Formula & Space group & Case & Functional & Remark & Result \\
\hline
LaB₃O₆ (lanthanum metaborate) & #15 & point defect Al_B (3-fold site), 1 in 12 & LDA & doubtful: it includes the strain energy of another functional's geometry & energy of substitution -0.77 eV \\
Ba2V3O9 & P21 & - & LC-ωPBE & doubtful & calculated largest spacing between adjacent energy levels near the Fermi level 8.709 eV \\
PdAu2Sn6 & C2/m & (100) surface, 5.0 Å film & vdW-DF-cx & doubtful: it includes the strain energy of another functional's geometry & surface formation energy 0.83 J/m² \\
Pd₃AuSn₆ & #166 & - & r²SCAN & - & density of states within about 0.2 eV of the Fermi energy 0.326 states/eV per atom \\
Zr₄S₅SeTe₂ & #6 & - & rVV10 & - & density of states within about 0.4 eV of the Fermi energy 0.211 states/eV per atom \\
Ni₂AuIn₂ & #127 & point defect Pb_In, 1 in 12 & r²SCAN & - & density of states within about 0.4 eV of the Fermi energy 0.467 states/eV per atom \\
Co₄Zn & #87 & - & PBEsol & - & polycrystalline transverse sound velocity 3.061 km/s; θD^el 461.3 K \\
ScTi₃In₃ & #176 & - & MACE-MPA-0 (machine-learned potential) & - & formation enthalpy -0.19 eV atom⁻¹ \\
PtNi₃ & #65 & point defect Al_Pt, 1 in 8 & MACE-MPA-0 (machine-learned potential) & - & energy of substitution -1.44 eV \\
HfV2B6 & P6/mmm & (10-10) surface, 13.7 Å film & PBEsol & - & density of states within about 0.2 eV of the Fermi energy 0.368 states/eV per atom \\
SnGe₁₁ & #146 & point defect N_Ge (site 2 of 7), 1 in 44 & r²SCAN & - & energy of substitution 2.67 eV \\
KLi₆IrO₆ & #166 & neutral point defect V_O, 28-atom cell & TPSS & - & density of states within about 0.4 eV of the Fermi energy 0.293 states/eV per atom; spin polarization near the Fermi level -84.50 %; total spin magnetic moment of the cell 3.994 μB; largest atomic spin magnetic moment 1.376 μB \\
Ru₂Co₃ & #71 & - & HSE06 & - & calculated Eg 0.00 eV \\
CrCo2GaC & P4/mmm & neutral Ga-on-Co antisite, 30-atom cell & PBEsol & - & average outward breathing displacement of the defect's nearest neighbours 0.061 Å; largest atomic shift in the host crystal 0.121 Å \\
VMo₂TaS₈ & #25 & point defect Cr_Mo (site 2 of 2), 1 in 4 & r²SCAN+D3(BJ) & - & cell parameter a 3.211 Å; length of lattice vector b 12.12 Å; cell length c 5.560 Å; avg. dopant–NN distance (6 neighbors) 2.367 Å; relative change in volume per atom -0.211 % \\
Zr₂CuS₄ & #141 & neutral point defect V_Cu, 28-atom cell & v2-sregTM & - & density of states within about 0.4 eV of the Fermi energy 0.364 states/eV per atom \\